SiH<sub>3</sub>CH<sub>3</sub>/Mo<sub>3</sub>Si(110) (Si termination, N(CH<sub>3</sub>)<sub>2</sub> precoverage 3.7 nm⁻²), surface cell area 1.35 nm²
functional: rev-vdW-DF2
remark: the layer rearranges into a higher form than its reference, and a lower one may exist; the search may have missed a lower arrangement of the layer
shortest Si-Mo distance (adsorbate Si, surface Mo): 2.64 Å
minimum Si(ads)-Si(surf) bond distance: 2.72 Å
shortest H-Mo distance (adsorbate H, surface Mo): 1.81 Å
adsorbate C–H bond length: 1.10 Å
adsorbate C–Si bond length: 1.90 Å
maximum Si-H bond length within the adsorbate: 1.72 Å